Calculated properties

1. amorphous In-Ga-Zn oxide (In:Ga:Zn = 5:1:3), O atom (bonded to 4 In; 3.76 Å from the defect) at an O vacancy (charge +2; the missing O was bonded to 1 In and 3 Zn; nearest metals Zn at 2.2 Å, In at 2.2 Å, Zn at 2.3 Å, Zn at 2.3 Å and In at 2.8 Å): DFT-r2SCAN (remark: not checked against measurements; a learned potential made the glass; without the cell's charged background, about 0.2 eV higher per unit of positive charge; with the core hole its sign may differ) initial-state O 1s core-level binding energy shift relative to the O average in the defect-free film 0.28 eV, O 1s BE shift (initial state only, same atom, defective minus pristine) 0.14 eV